formula & symmetry & system & theory & remark & work function Φ [eV] \\
\hline
Sc$_2$Ni$_6$B (111) surface & No. 225 & thickness t = 17.3 Å & DFT-r2SCAN & - & 4.45 \\
Zn$_2$In$_3$ (100) surface & No. 127 & thickness t = 10.8 Å & r2SCAN+SOC & - & 4.19 \\
Nb$_3$WMo$_2$ & - & (010)-cut slab, t$_{film}$ ≈ 8 Å, surface ∥ parent {100}_tet, Cu replacing the outermost Mo & HISS & - & 3.68 \\
Ni$_2$In$_3$ (11-20) surface & No. 164 & thickness t = 4.4 Å & HISS & doubtful: the k-mesh, or the interpolation on it, may be too coarse & 4.41 \\